Calculated properties

Task: estimate the GGA-PBEsol result for Al$_{2}$PtTi [Fm$\bar{3}$m, #225] (at 4.5 GPa) (remark: doubtful).
Answer: largest local spin magnetic moment μ$_{spin}$ 1.147 Bohr magnetons